Calculated properties

Calculations on an O atom (neighbours Ga at 1.84 Å (which has 4 O), Ga at 1.95 Å (5 O), In at 2.13 Å (5 O)) in melt-quenched amorphous InGaZnO4 (quench rate 270 K/ps) (melt-quench model no. 3, without defects, 1 eV smearing, energy calibration from the experimental ZnO peak position) with LAK with a full core hole on r2SCAN geometries (remark: such values missed their lab check; a learned potential made the glass) yield an O K-edge absorption onset at a cross section of 0.25 Mb of 532.04 eV, an O K-edge XAS centroid (528–548 eV) of 538.68 eV, an oxygen K-edge absorption peak energy (1st of 4 peaks) of 533.7 eV, an E_peak (O K-edge XAS, 2nd of 4 peaks) of 537.8 eV, an O K-edge absorption peak energy (3rd of 4 peaks) of 539.7 eV and an O K-edge NEXAFS peak position (4th of 4) of 545.2 eV.